Simulation summary

Compound & Case & Theory & Remark & Segregation energy relative to the slab center (negative = favorable) [eV per Ti] \\
\hline
substrate-free ZrO₂ film with a thickness of 6 cation layers, cut parallel to the (010) plane of the polar Pca21 crystal & c is the polar axis, 2×1 in-plane supercell, bare, 1 Ti on Zr sites per 54 Å² cell, in the outermost cation layer & LDA on r2SCAN+rVV10 geometries & the same calculation in r2SCAN+rVV10 missed its lab check & -0.646 \\